First-principles data

orthorhombic CuGeO3 [Pmma], +1% biaxial strain in the (001) plane, other dimensions held by r2SCAN+rVV10 (remark: not the ground state) -> max. atomic spin moment m_s 0.688 Bohr magnetons
hexagonal perovskite CsVCl₃ by PBEsol+SOC (remark: not the ground state) -> max. atomic spin moment m_s 2.600 Bohr magnetons, magnitude of the largest atomic orbital magnetic moment 0.034 Bohr magnetons; vs measured: ordered moment 1.97 μB (CsNiCl3 type, for V)